Compound & Symmetry & System & Theory & Result \\
\hline
TbPdSb & P63/mmc & 121Sb Mössbauer parameters & DFT (r2SCAN) & Sb Mössbauer shift δ (w.r.t. InSb) 2.39 mm/s; quadrupole coupling eQV_zz at the Sb site 3.15 mm/s; principal component of the electric field gradient at the antimony site -7.18 ×10²¹ V/m²; antimony electric field gradient (EFG) asymmetry parameter 0.00 \\
Sc2Pd3Zn & P-3m1 & - & DFT (r2SCAN) & shortest Pd–Zn bond length 2.67 Å; shortest Sc–Pd bond length 2.69 Å \\